Calculated properties

| Formula | Theory | Cohesive energy [eV/atom] |
|---|---|---|
| CrB-type NiB | r2SCAN meta-GGA | 5.67 |